First-principles data

## BiO(IO3) (space group Pca21)
r2SCAN+rVV10 results
bismuth 6s occupation number per atom: 1.8
centre of gravity of the occupied Bi 6s states with respect to the top of the valence band: -7.89 eV
bismuth 6p occupation number per atom: 1.3
centre of gravity of the occupied Bi 6p states with respect to the top of the valence band: -3.52 eV
iodine 5p occupation number per atom: 2.2
centre of gravity of the occupied I 5p states with respect to the top of the valence band: -5.41 eV

## Pd<sub>14</sub>PtBi intermetallic (space group Amm2)
r2SCAN results
bismuth 6p occupation number per atom: 2.9
bismuth 6p band centre (filled states only, Fermi level at zero): -4.92 eV

## scandium rhodium antimonide (ScRh<sub>2</sub>Sb) (space group I4/mmm)
r2SCAN results
antimony 5p occupation number per atom: 3.4
antimony 5p band centre (filled states only, Fermi level at zero): -4.82 eV

## Ca<sub>2</sub>EuCu<sub>2</sub>O<sub>4</sub>Cl<sub>2</sub> (space group I4/mmm)
r2SCAN+U results
europium 5d occupation number per atom: 1.1
europium 5d band centre (filled states only, Fermi level at zero): -4.40 eV
europium 4f occupation number per atom: 6.6
europium 4f band centre (filled states only, Fermi level at zero): -0.98 eV
copper 3d occupation number per atom: 9.4
copper 3d band centre (filled states only, Fermi level at zero): -3.91 eV